{"compound": "Ru(c-CH2CHCHCHCHCH)(C6H6)* → Ru(C6H6)* + c-CH2CHCHCHCHCH* on Ru(0001)", "method": "rev-vdW-DF2", "remark": "this method puts whole depositions too far uphill", "energy of reaction with all species adsorbed separately [eV]": -0.48}
{"compound": "reaction Mo(CH2CHCH2)Cp(CO)2* + H* → Mo(CH2CHCH2)(CO)2* + CpH* on Mo(110)", "method": "optB88-vdW//rev-vdW-DF2", "remark": "this method puts whole depositions too far uphill", "energy of reaction with all species adsorbed separately [eV]": 0.17}